With MS1, we obtain for the (001) surface of MgPb2S3 (Immm) (12.2 Å film) an electron affinity χ of 3.17 eV.
With HSE12, we obtain for the (11-20) surface of Cd3ZnSTe3 (R3m) (8.8 Å film) a calculated E_g (direct) of 2.539 eV.
With SevenNet-0 (machine-learned potential), we obtain for HfAg5 intermetallic (#123) an elastic modulus C44 of 30.58 GPa, a Poisson's ratio ν_H in the Hill approximation of 0.425, a longitudinal sound velocity v_l (polycrystalline) of 3.208 km s⁻¹, a v_t (polycrystal) of 1.160 km s⁻¹ and a Debye temperature from elastic constants of 147.8 K.
With r2SCAN, we obtain for spinel CdIn2Se4 (Fd-3m) a unit-cell edge length a of 11.44 Å.
Calculations on HfRhNiSn (F-43m) with HSE06 yield a calculated energy band gap of 0.00 eV.
Calculations on a neutral Pd vacancy (site 4 of 5) in BaCaPd10 (Pmmm) (24-atom cell, from the pure elements) with PBEsol yield a formation energy of 0.98 eV.
With PET-MAD-S 1.6 (machine-learned potential), we obtain for the (0 1 0) face of indium fluoride (In2F3) (#12) (slab thickness = 4.3 Å) a surface energy σ of 0.33 J/m^2.
With HSE06, we obtain for a neutral O vacancy defect (Va_{O}) (site 2 of 5) in calcium vanadium manganese oxide (Ca2VMnO7) (#8) (33-atom supercell) a calculated widest DOS gap near the Fermi level E_F of 2.985 eV, a calculated highest occupied to lowest unoccupied eigenvalue gap of 2.985 eV, a net spin magnetisation per cell of 8 μ_B and a largest single-site spin moment (m_max) of 2.471 μ_B.
Calculations on a neutral Ba vacancy defect (VBa) (site 1 of 2) in barium scandium zirconium oxide (Ba3Sc2ZrO9) (#164) (30-atom supercell, elemental reference states) with HSE06 (remark: doubtful: it includes the strain energy of another functional's geometry) yield a formation energy of 10.84 eV.
With SOGGA11, we obtain for Ni substituting for Al (site 1 of 2) in AgAl4 (I4/m) (1 in 32) a mean density of states in a window of roughly ±0.4 eV centred on E_F of 0.353 states/eV per atom.
With TM, we obtain for the (100) surface of AuAsTe (C2/m) (22.9 Å film) a mean density of states in a window of roughly ±0.2 eV centred on E_F of 0.213 states/eV per atom.
Calculations on Si2Te3S (P1) with rev-vdW-DF2 yield a volume per atom of 32.1 Å³/atom.
Calculations on lutetium scandium carbide (Lu3ScC3) (#9) with HSE06 yield a calculated energy band gap of 1.20 eV.
With PBEsol, we obtain for the (100) surface of Fe2Pd3Ni (C2/m) (11.8 Å film) a mean density of states in a window of roughly ±0.2 eV centred on E_F of 0.830 states/eV per atom, a spin polarization near the Fermi level of -61.44 % and a largest single-site spin moment (m_max) of 3.260 μ_B.
With HISS, we obtain for a (010) film of Ru3Ga2Al (about 13 Å thick ({110} on the underlying cubic axes), with Ge for the outermost Ga) a calculated energy band gap of 0.00 eV.
Calculations on SnGe4SSe4 (R3m) with r2SCAN yield a hole conductivity effective mass (directional harmonic mean) of 0.320 m_0.